DFT results

| compound | space group | system | experiment | method | remark | result |
|---|---|---|---|---|---|---|
| Zr₂VMo₃ | R3̄m | (0001)-oriented surface, outermost layer a half layer of V, subsurface Zr | - | r2SCAN | - | work function 2.9 eV |
| Nb₅Ge | Cmmm | (001)-oriented surface, outermost layer a half layer of Nb₂Ge, subsurface 3 Nb | - | r2SCAN | - | surface energy 2.4 J/m2 |
| scandium(III) sulfide (Sc₂S₃) | Fddd | - | formation enthalpy = -1171.5 kJ/mol (298 K) | r2SCAN | - | energy of formation -2.2 eV/atom |
| CaSeO4 | Cmce | (110) surface, ending in O over O and CaSe | - | r2SCAN | - | surface energy 0.5 J/m2 |
| EuPd₂Si₂ | I4/mmm | (101)-oriented surface, outermost layer a half layer of Eu, subsurface Pd | - | r2SCAN | - | outer atoms move out from slab middle (Eu) -0.11 Å |
| SrCu₂GeS₄ | P3₂21 | (101̄0)-oriented surface, outermost layer a half layer of S, subsurface S and Cu, from the bulk band edges | - | HSE06 | - | ionization energy 5.6 eV |
| CrN | P-6m2 | (10-10) surface, ending in N over Cr | - | r2SCAN | - | work function 6.1 eV |
| perovskite strontium stannate | Pnma | tin antisite on the strontium site | - | DD-RSH-CAM | further charges may be stable | transition level above valence band (+2/0) 3.25 eV; transition level below conduction band (+2/0) 1.60 eV |
| LuAG garnet | - | lutetium-site zirconium | - | r²SCAN with HSE06 band edges | - | emission width at 300 K (hole capture at charge 0) 0.67 eV |
| La2SiO4Se | Pbcm | (100) surface, ending in Se over La | - | r2SCAN | - | surface energy 0.7 J/m2 |
| barium uranate (BaUO₄) | Pbcm | (010)-oriented surface, outermost layer a half layer of O, subsurface Ba | - | r2SCAN | - | outer atoms move out from slab middle (O) -0.37 Å |
| MgIn2F4 | C2/c | (110) surface, ending in In over F, from the bulk band edges | - | HSE06 | - | ionization energy 4.2 eV |
| PuMoB₄ | Pbam | (100)-oriented surface, outermost layer B, subsurface PuMoB₂ | - | r2SCAN | - | surface energy 3.0 J/m2 |
| ordered CdTe₀.₂₅Se₀.₇₅ | Pmm2 | (010)-oriented surface, outermost layer CdSe, subsurface CdSe and CdTe, from the bulk band edges | - | HSE06 | - | electron affinity 4.7 eV |
| Na₂Ba₂B₁₀O₁₇(OH)₂ | C2 | (101̄)-oriented surface, outermost layer OH (out of BOH), subsurface O, BaBO₂, B, B (out of BOH) and BO₂, from the bulk band edges | - | HSE06 | - | electron affinity 0.7 eV |
| Nb₃SeI₃Br₄ | P3m1 | - | - | r²SCAN+rVV10 | - | exfoliation energy 16.6 meV/Å²; exfoliation energy 71 meV/atom; layer step in vacuum level 0.39 eV |
| CuCdGaS3 | Cm | In on Cd's site, in the growth that favours it most | - | r²SCAN with HSE06 band edges | - | formation energy with Fermi level in mid gap 0.12 eV |
| RhSbS₃ | Pnma | antimony-site tin | - | r²SCAN with HSE06 band edges | further charges may be stable | unpaired electrons (charge 0) 1; unpaired electrons (charge -1) 0.00 |
| zinc-blende GaN | F-43m | interstitial Ga, in the growth that favours it most | - | r²SCAN with HSE06 band edges | further charges may be stable | formation energy with Fermi level at valence band top (charge +3) 0.95 eV |
| Ti₃Ge | I4̄ | (110)-oriented surface, outermost layer Ti, subsurface Ti and TiGe | - | r2SCAN | - | tensile surface stress averaged over directions -0.4 N/m |
| silicon (Si) | - | vacancy-assisted diffusion of substitutional indium on silicon sites, neutral charge state, unpaired electrons: 1 | - | HSE06 | - | migration barrier (in all three dimensions) 2.45 eV |
| LaBi₃Mn₄O₁₂ | Pm | (100)-oriented surface, outermost layer 2 O, subsurface O and Bi₂Mn₂ | - | r2SCAN | - | work function 4.5 eV |
| Mn3Pt | I4/mmm | (112) surface, ending in Mn3Pt over Mn3Pt | - | r2SCAN | - | work function 4.4 eV |
| CsHoCdTe₃ | Cmcm | holmium vacancy defect | - | r²SCAN+rVV10 with HSE06 band edges | further charges may be stable; 4f levels left out | transition level above valence band (+1/-1) 0.50 eV; transition level below conduction band (+1/-1) 1.69 eV; transition level above valence band (-2/-3) 1.13 eV; transition level below conduction band (-2/-3) 1.07 eV |